DFT results

Cd1 Cu2 S2 Se2 Sn1 in C2 by HSE06 → calculated band gap 0.95 eV
zirconium titanium nitride Zr₂TiN₃ in Immm by MACE-MPA-0 (machine-learned potential) → G_VRH 126.2 GPa, VRH-averaged elastic modulus E 323.5 GPa, Voigt-Reuss-Hill Poisson ratio ν_VRH 0.281, v_L (polycrystal) 7.942 km s⁻¹, polycrystalline transverse sound velocity 4.381 km s⁻¹, elastic Debye temperature θ_D 644.7 K